First-principles data

Crystal	Symmetry	Functional	Cell length a [Å]	c-axis lattice parameter [Å]	Density ρ [g/cm³]	Average nearest-neighbor distance [Å]	min. Zr–1NN distance [Å]	First-shell Zr bond distance (max.) [Å]
Zr2InAl	P4/mmm, no. 123	DFT (r2SCAN)	3.073	8.706	6.548	2.991	2.964	3.191